Computed values

According to rev-vdW-DF2, an ordered monolayer of the alcohol C12H26O (R-OH → RO* + H*, R = dodecyl, H* on a surface anion) on bare rutile TiO2(110) (2.61 molecules per nm², 1 per cell) (remark: this kind of calculation missed its lab check; sensitive to the slab's thickness) has a coating thickness t (highest atom of the surface before coating to highest atom of the monolayer, H ignored) of 7.7 Å.